individual Ru adatom on Ta(110) at +1.5% (tensile) in-plane biaxial strain | transition-state theory on PBEsol with r2SCAN+rVV10's prefactor (remark: not checked against measurements) | Γ_hop per path in the easiest direction at 25 °C 1.3 s⁻¹ | Γ_hop per path in the easiest direction at 100 °C 340 s⁻¹ | Γ_hop per path in the easiest direction at 250 °C 200000 s⁻¹ | Γ_hop per path in the easiest direction at 400 °C 6.9e+06 s⁻¹
surface reaction CH₂NCH_ads → CHNCH_ads + H_ads on CoAl(110), Al/Co termination | harmonic transition-state theory on rev-vdW-DF2 (remark: this method missed its lab check on barriers) | log10 of the forward rate constant in s⁻¹ at 200 °C 6.0 | log10 of the forward rate constant in s⁻¹ at 300 °C 7.5 | log10 of the forward rate constant in s⁻¹ at 400 °C 8.5 | log10 of the reverse rate constant in s⁻¹ at 300 °C, per site at unit coverages 6.9
gaseous S(O)H, name: hydridooxosulfur | binary-encounter-Bethe (BEB) theory on Hartree-Fock orbitals with an ωB97M-V threshold (remark: not checked against measurements) | peak electron-impact total ionization cross section (TICS) 4.77 Å² | electron energy at the peak of the ionisation cross section 80 eV
the reaction CuCl* + SiH3* → Cu* + SiH3Cl* on Cu(111) | harmonic transition-state theory on RPBE//rev-vdW-DF2 (remark: the saddle is only one stage's, and another may be higher; DFT didn't follow the whole path) | log10 of the forward rate constant in site⁻¹ s⁻¹ at 200 °C and unit coverages 6.0 | log10 of the forward rate constant in site⁻¹ s⁻¹ at 300 °C and unit coverages 6.9 | log10 of the forward rate constant in site⁻¹ s⁻¹ at 400 °C and unit coverages 7.6 | log10 of the reverse rate constant in s⁻¹ at 300 °C, per site at unit coverages 12.1
aqueous SiF₃-OSi(OSiH₃)₃ + OH⁻ reaction (Si–O cleavage, SiO₂ cluster model), plus 3 explicit H2O, etchant conc. 1 M, proceeding associatively | r2SCAN-D4/SMD//B3LYP-D4 (remark: this method missed its lab check; no saddle was found, so a constrained structure stands in for it) | ΔG at 25 °C from the separated reactants to the first transition state (Si–O bond formation with hydrogen transfer) 31.5 kJ/mol
the gas-phase dissociative electron attachment e⁻ + C6H5I → Ph + I⁻, parent molecule: iodobenzene | CCSD(T)//ωB97X-D3(BJ) (remark: not checked against measurements) | 0 K thermochemical limit for the reaction -0.10 eV
3C-SiC, Bi-for-C substitution | DD-RSH-CAM (remark: this charge state isn't settled) | minimum Bi–Si interatomic distance in charge state +2 2.36 Å | magnitude of the Bi displacement from its lattice site for defect charge +2 0.04 Å | minimum Bi–Si interatomic distance in charge state 0 2.36 Å | magnitude of the Bi displacement from its lattice site for defect charge 0 0.02 Å
isolated neutral Ru–Sb atom pair, lowest electronic state found, interaction energy divided by the bare nuclear Coulomb repulsion | scalar-relativistic r2SCAN (remark: not checked against measurements) | Coulomb screening factor for atoms 1.4 Å apart 0.00195 | Coulomb screening factor for atoms 1.5 Å apart 0.00131 | Coulomb screening factor for atoms 1.6 Å apart 0.000855 | Coulomb screening factor for atoms 1.8 Å apart 0.000278 | Coulomb screening factor for atoms 2 Å apart -6.3e-06 | Coulomb screening factor for atoms 2.2 Å apart -0.000125